DFT results

| Crystal | System | Method | Result |
|---|---|---|---|
| gaseous AlMe | - | PBE0-D3(BJ) | Al-C bond distance, center to ligand 1.987 Å; intrinsic atomic orbital charge on the central Al 0.43 e; atoms-in-molecules (AIM) charge of the central Al atom 0.80 e |
| transition state for the gas-phase reaction of Al(CH3)3 with Si(NH2)4 to give Al(NHSi(NH2)3)(CH3)2 and CH4 | singlet path; second reactant: a molecular model of an amino group; surface modeled: silicon nitride | ωB97X-D3(BJ) | Al-C distance (breaking bond) 2.16 Å; order of the breaking aluminum-carbon bond from Mayer analysis 0.62; H-N distance (breaking bond) 1.33 Å; order of the breaking hydrogen-nitrogen bond from Mayer analysis 0.36; r_Al–N (forming bond) 1.93 Å; Mayer bond order of the developing aluminum–nitrogen bond 0.67 |
| transition state of the gas-phase ligand exchange Ni(EtCp)2 + AlH3 → NiH(EtCp) + AlH2(EtCp) | triplet pathway, step 1 of 2 | ωB97X-D3(BJ) | distance between the Al and C atoms that become bonded in the reaction 2.26 Å; Mayer bond order of the new Al–C bond made by the reaction 0.47 |
| product complex of the gas-phase ligand exchange AlH(CH3)2 + AlH3 → AlH2(CH3) + AlH2(CH3) | 2S+1 = 1 | ωB97X-D3(BJ) | distance between the Al and C atoms that become bonded in the reaction 1.94 Å; Mayer bond order of the new Al–C bond made by the reaction 1.11 |